Computed values

Pb2ZrTiO6 in I4mm
functional: PET-OMAD-S (machine-learned potential)
remark: doubtful: the cell and its end members may not have kept one structure
mixing energy relative to PbTiO3 and PbZrO3 in the P4mm structure: 3.520 meV atom⁻¹